When the lanthanum–fluorine complex (LaZr–FO) in monoclinic ZrO2 (charge +1, spin 1/2, on the O site with 3 Zr at a mean 2.09 Å, about C1 symmetry, nucleus: F with 2 Zr at 2.10 to 2.25 Å and 1 La at 2.32 Å, part of the defect, 3.11 Å from the atom with the most spin) is calculated with PBEsol on HSE06 geometries (remark: a lower, rearranged state exists; in a test radical the isotropic part was over 25% off the all-electron value), the isotropic part of the fluorine-19 hyperfine coupling is 0.09 MHz and the anisotropic ¹⁹F hyperfine constant b (A∥ = a + 2b) is 1.01 MHz.